Calculated properties

r2SCAN meta-GGA run on monoclinic Ag2CdSiS3Te(010) in Cm, 7.9 Å thick film finished: γ_surf = 0.3 J/m²
DFT (PBEsol) run on orthorhombic V4Ni2P3(010) in Amm2, 20.9 Å thick film finished: γ_surf = 2.4 J/m²
DFT (PBEsol) run on monoclinic strontium orthogermanate(010) in P21/m, 14.6 Å thick film finished: γ_surf = 0.5 J/m²
r2SCAN+D4 run on rhombohedral copper indium sulfide(11-20) in R3m, 3.9 Å thick film finished: γ_surf = 0.4 J/m²
DFT-LDA run on rhombohedral Co2Sb3(10-11) in R-3c, 10.5 Å thick film (remark: doubtful: it includes the strain energy of another functional's geometry) finished: γ_surf = 1.4 J/m²
r2SCAN+SOC run on orthorhombic BaCu2Ga5(010) in Immm, 17.7 Å thick film (remark: doubtful: it includes the strain energy of another functional's geometry) finished: γ_surf = 0.9 J/m²
HISS run on cubic TaMn(110) in Pm-3m, 6.4 Å thick film (remark: doubtful: it includes the strain energy of another functional's geometry) finished: γ_surf = 2.3 J/m²
optB88-vdW run on rhombohedral AgInSn(11-20) in R3m, 6.7 Å thick film (remark: doubtful: it includes the strain energy of another functional's geometry) finished: γ_surf = 0.4 J/m²
r2SCAN meta-GGA run on orthorhombic plutonium monosilicide(001) in Pnma, 5.6 Å thick film (remark: doubtful: it includes the strain energy of another functional's geometry) finished: γ_surf = 1.3 J/m²
HSE06 hybrid DFT run on trigonal YAgS2(11-20) in P3m1, 10.0 Å thick film finished: γ_surf = 0.6 J/m²
HISS run on Sc4Rh2Ga in R-3m, (0001) surface, 14.5 Å film (remark: doubtful: it includes the strain energy of another functional's geometry) finished: γ_surf = 1.1 J/m²
HSE06 hybrid DFT run on tetragonal UAsS(100) in P4/nmm, 3.8 Å thick film (remark: doubtful: it includes the strain energy of another functional's geometry) finished: γ_surf = 0.9 J/m²
HSE06 hybrid DFT run on cubic tin(110) in Pa-3, 6.4 Å thick film (remark: doubtful: it includes the strain energy of another functional's geometry) finished: γ_surf = 0.2 J/m²; vs lab value: Sn (phase not stated): mean surface energy = 0.68 J/m² (at melting point)
r2SCAN+SOC run on hexagonal HfTiSi(10-10) in P-62m, 6.0 Å thick film finished: γ_surf = 2.6 J/m²
mBEEF run on tetragonal Sc4AgZn(110) in P4/mmm, 6.9 Å thick film (remark: doubtful: it includes the strain energy of another functional's geometry) finished: γ_surf = 1.1 J/m²
r2SCAN meta-GGA run on cubic tellurium(001) in Pm-3m, 16.2 Å thick film finished: γ_surf = 0.2 J/m²